Computed values

## ordered AlP0.5As0.5 (11-20) in P3m1, 9.9 Å thick film
HSEsol results
ionization energy: 6.1 eV

## Ca9Sn2GeO3 in P-3m1
SevenNet-l3i5 (machine-learned potential) results
Voigt–Reuss–Hill shear modulus: 33.26 GPa
E_Hill: 83.77 GPa
frequency of the highest optical mode at Γ in the computed cell: 305.8 1/cm
ΔE_mix vs. Pm-3m Ca3SnO and Pm-3m Ca3GeO: 0.460 meV atom⁻¹

## 1T-TiSe2 in P-3m1, sheet, 1 layer
r2SCAN+D3(BJ) results
remark: doubtful
electron work function: 5.4 eV

## beta-tritin tetranitride (0001), 6.9 Å thick film
DFT-PBEsol results
conduction band minimum below the vacuum level: 5.1 eV

## fluorite-type CoSi2 in Fm-3m, neutral Si-on-Co antisite, 24-atom cell, Si-rich
DFT-PBEsol results
remark: doubtful: it includes the strain energy of another functional's geometry
formation enthalpy: 0.3 eV

## ordered Zr0.5Ti0.5N in R-3m, point defect Mo_Ti, 1 out of 7
DFT-PBEsol results
remark: doubtful: it includes the strain energy of another functional's geometry
energy of substitution: 2.9 eV

## ordered Cs0.75K0.25TlO in P1
DFT-PBEsol results
compression modulus: 20 GPa

## ordered CdS0.5Te0.5 (11-20) in P3m1, 4.3 Å thick film
DFT-PBE results
remark: doubtful: it includes the strain energy of another functional's geometry
specific surface energy: 0.1 J/m^2